Computed values

r²SCAN+SOC predicts that orthorhombic Br3 Cs1 Li2 (Pbcn) has a valence spin splitting of 0.00 meV, a valence spin splitting coefficient α of 0.00 eV Å, a conduction spin splitting of 0.00 meV and a conduction spin splitting coefficient α of 0.00 eV Å.